Computed values

Calculations on the (11-20) surface of InMnGaF6 (P312) (10.9 Å thick) with r2SCAN+rVV10 (remark: doubtful: it includes the strain energy of another functional's geometry) yield a specific surface energy of 0.5 J m-2.

With AM05, we obtain for the (010) surface of CsMgTlTe2 (C2/m) (4.7 Å thick) (remark: doubtful: it includes the strain energy of another functional's geometry) a specific surface energy of 0.2 J m-2.

With DFT (PBEsol), we obtain for the (11-20) surface of PdS (P63/mmc) (5.4 Å film) a specific surface energy of 0.6 J m-2.

With HSE06 hybrid DFT, we obtain for the (100) surface of LaInO (P4/nmm) (8.1 Å film) (remark: doubtful: it includes the strain energy of another functional's geometry) a specific surface energy of 0.7 J m-2.

Calculations on the (111) surface of Pt3In8Ga (Pm-3m) (3.7 Å film) with r2SCAN meta-GGA yield a specific surface energy of 0.7 J m-2.

With r2SCAN meta-GGA, we obtain for the (100) surface of TiCoGe (Pnma) (12.3 Å thick) a specific surface energy of 2.2 J m-2.

With mBEEF, we obtain for the (100) surface of BaSn2Ge2 (I4/mmm) (9.8 Å thick) (remark: doubtful: it includes the strain energy of another functional's geometry) a specific surface energy of 0.4 J m-2.

With r2SCAN meta-GGA, we obtain for the (100) surface of Pd3Ni7 (C2/m) (19.1 Å thick) a specific surface energy of 2.0 J m-2.